First-principles data

4H-carborundum, Ir on the C site (Ir(C)), polytype 4H, site C(k), defect charge -1, Ir off-site after relaxation, defect density 1e20 cm^-3, scattering by free carriers excluded by r2SCAN + T-matrix and Boltzmann transport (remark: this method missed its lab check on dopants that give free carriers; the defect's scattering is probably a little low) -> κ_lat perpendicular to c at room temperature 116 W/(m K), κph(300 K) along c 105 W/(m K)
Zn diffusion along the coincidence interface of Ru(0001) with Ti-terminated TiN(111), matched at 16:13 surface cells, rotated by 13.9°, TiN strained by 0.3% and 0.3% by RPBE (remark: the same calculation in r2SCAN missed its lab check; an idealized interface) -> energy of substitutional Zn relative to the lowest-energy Zn configuration there 0.00 eV, excess energy of the Zn_Ru–V_Ru defect complex over the most favorable Zn state there 1.39 eV
amorphous In-Zn oxide (In:Zn = 1:2), Zn atom (bonded to 5 O at 1.93 to 2.22 Å), defect-free, quenched sample 3 by r2SCAN with semicore states (remark: such values missed their lab check; a learned potential made the glass) -> QCC C_Q for Zn-67 -30.4 MHz
neutral Lu atom interacting with a neutral Ta atom in vacuum, lowest-energy state found, with respect to the isolated atoms by scalar-relativistic r2SCAN (remark: not checked against measurements; lacks spin-orbit coupling, which matters here) -> interaction energy ΔE_int at 1.1 Å 152.6 eV, interaction energy ΔE_int at 1.2 Å 93.77 eV, interaction energy ΔE_int at 1.3 Å 58.31 eV, interaction energy ΔE_int at 1.4 Å 35.92 eV, interaction energy ΔE_int at 1.5 Å 21.48 eV, interaction energy ΔE_int at 1.6 Å 12.44 eV
hydroxylated monoclinic ZrO₂(1̄11) surface (4.5 bridging OH/nm²), Cl atom (bonded to Ti; one of 2 alike) of intact adsorbed TiCl4, adsorption density 0.75 nm⁻² by r2SCAN+rVV10 (remark: a bond of the surface opens) -> d(Cl–Ti) 2.26 Å, height above the topmost non-hydrogen atom of the adsorbate-free surface 3.4 Å
initially unpassivated silicon (111), 2×2 adatom model with rest atoms, after adsorbing 15.6 fluorine atoms per nm², removal of one surface atom as SiF3(g), cell area 1.53 nm² by rev-vdW-DF2//r2SCAN+rVV10 (remark: not checked against measurements; a rebuilt layer, which a real surface needn't reach; an upper bound) -> lowest removal energy found among the sites, with any ligands supplied by the surface 2.98 eV
a-InGaZnO (In:Ga:Zn = 3:1:2), In atom (bonded to 5 O; to 6 O without the defect; 2.28 Å from the defect) at an O vacancy (charge +2; the missing O was bonded to 2 In and 1 Zn; nearest metals Zn at 2.2 Å, In at 2.3 Å, In at 2.4 Å, Zn at 2.7 Å and In at 3.0 Å) by r²SCAN (remark: such values missed their lab check, which had only other elements; a learned potential made the glass; includes a lasting rearrangement of the glass; the sign means little, as η is near 1) -> C_Q(¹¹⁵In) -148 MHz, electric field gradient asymmetry parameter 0.90
polar orthorhombic (Pca21) HfO2 with S on 1.56% of the anion sites, stress-free, Hf32O63S cell, uniform polarization reversal with the polar and spacer layers swapping roles by r²SCAN (remark: not checked against measurements) -> barrier height for polarization switching 57.7 meV per formula unit, energy offset of the reversed-polarization state from the starting state, without dopant migration 20.1 meV per formula unit, Ps along c (ΔP/2) 51.1 μC/cm2
an extra Sb atom in amorphous AlN, charge 0, mean over cells' lowest sites by r²SCAN (remark: not checked against measurements; a learned potential made the glass; charge or spin leaves the guest in some cells; the glass settled further in some cells) -> solution energy relative to bulk Sb 3.27 eV, formation energy with μ_Sb set to the energy of an isolated Sb atom 0.72 eV
zincite (zinc monoxide), Rh on the Zn site (Rh(Zn)), charge 0, spin 3/2, about C3v symmetry, nucleus: Rh with 4 O at 2.11 to 2.14 Å, part of the defect and with the most spin by r2SCAN on HSE06 geometries -> spin density integrated over the atom's Voronoi cell 2.261 electrons
Ge-H bond cleavage of cluster GeH(SiH₃)₂-H (SiGe model) by HF₂⁻(aq) with NH₄⁺(aq), direct reaction with 1 M pre-associated etchant without forming an adduct, 3 extra explicit solvent waters by ωB97M-V/C-PCM//B3LYP-D4 (remark: this method missed its lab check; the change with temperature is unreliable; ωB97M-V's barriers for Ge and SiGe are far above those from measured etch rates) -> log10(k_Eyring/s⁻¹) per bond at 80 °C with 1 mol/L pre-associated etchant -9.2
gaseous ethylamine (EtNH2), C atom (bonded to 2 H, N and C), isolated-molecule calculation by CCSD(T) with a fixed core hole on r2SCAN+rVV10 geometries -> carbon 1s core-electron binding energy shift (ΔCEBE) from C bonded to 4 H in gaseous CH₄ 0.62 eV